r²SCAN gives La2Pt6Al (space group P-3m1) a density of states at the Fermi energy including spin-orbit interaction of 0.29 per eV per atom and a spin-orbit-corrected cohesive energy E_coh of 5.75 eV per atom. r²SCAN predicts that hexagonal Zr2CTe (space group #194) has a density of states at the Fermi energy including spin-orbit interaction of 0.21 per eV per atom. r²SCAN predicts that orthorhombic CaYSn2 (space group #38) has a density of states at the Fermi energy including spin-orbit interaction of 0.61 per eV per atom. r²SCAN+rVV10 gives Y6SbSe5 (space group C2/m) a density of states at the Fermi energy including spin-orbit interaction of 0.43 per eV per atom. r²SCAN predicts that TiW5 (space group Cmmm) has a density of states at the Fermi energy including spin-orbit interaction of 0.49 per eV per atom and a spin-orbit-corrected cohesive energy E_coh of 7.17 eV per atom. r²SCAN gives tetragonal Ti4AuIn3 (space group #123) a density of states at the Fermi energy including spin-orbit interaction of 0.57 per eV per atom. r²SCAN predicts that monoclinic HfZrNiSi2 (space group #12) has a density of states at the Fermi energy including spin-orbit interaction of 0.60 per eV per atom and a spin-orbit-corrected cohesive energy E_coh of 6.02 eV per atom. r²SCAN gives IrPdZnIn (space group Pmmm) a density of states at the Fermi energy including spin-orbit interaction of 0.26 per eV per atom. r²SCAN predicts that hexagonal Hf4SiC2P (space group #187) has a density of states at the Fermi energy including spin-orbit interaction of 0.31 per eV per atom and a spin-orbit-corrected cohesive energy E_coh of 6.96 eV per atom. r²SCAN gives tetragonal CePt2GaSi (space group #129) a density of states at the Fermi energy including spin-orbit interaction of 0.65 per eV per atom. r²SCAN predicts that trigonal NiAuGe2 (space group #164) has a density of states at the Fermi energy including spin-orbit interaction of 0.41 per eV per atom. r²SCAN predicts that orthorhombic LaCu2Sb2 (space group #63) has a density of states at the Fermi energy including spin-orbit interaction of 0.25 per eV per atom. r²SCAN predicts that CaLaAu4Zn2 (space group P4/mmm) has a density of states at the Fermi energy including spin-orbit interaction of 0.44 per eV per atom. r²SCAN predicts that orthorhombic TiAuSi (space group #62) has a density of states at the Fermi energy including spin-orbit interaction of 0.61 per eV per atom. r²SCAN+rVV10 gives cubic ordered In0.75Ga0.25Bi (space group #215) a density of states at the Fermi energy including spin-orbit interaction of 0.31 per eV per atom. r²SCAN+rVV10 predicts that orthorhombic CaGeBi (space group #63) has a density of states at the Fermi energy including spin-orbit interaction of 0.38 per eV per atom. r²SCAN predicts that monoclinic ordered BaPd3Sn0.5Ge0.5 (space group #12) has a density of states at the Fermi energy including spin-orbit interaction of 0.43 per eV per atom. r²SCAN predicts that Sc3Au (space group Immm) has a density of states at the Fermi energy including spin-orbit interaction of 0.71 per eV per atom. r²SCAN gives orthorhombic La3PdAu2Hg2In (space group #38) a density of states at the Fermi energy including spin-orbit interaction of 0.65 per eV per atom. r²SCAN gives monoclinic Ca3Pt2Zn4 (space group #12) a density of states at the Fermi energy including spin-orbit interaction of 0.46 per eV per atom and a spin-orbit-corrected cohesive energy E_coh of 3.08 eV per atom. r²SCAN predicts that monoclinic Ti6TaMo2 (space group #12) has a density of states at the Fermi energy including spin-orbit interaction of 1.15 per eV per atom. r²SCAN+rVV10 gives orthorhombic Ba2RhSb (space group #38) a density of states at the Fermi energy including spin-orbit interaction of 0.26 per eV per atom. r²SCAN predicts that LiYSn (space group Pnma) has a density of states at the Fermi energy including spin-orbit interaction of 0.17 per eV per atom. r²SCAN gives Mg4NiPt15 (space group P4/mmm) a density of states at the Fermi energy including spin-orbit interaction of 0.93 per eV per atom and a spin-orbit-corrected cohesive energy E_coh of 4.92 eV per atom.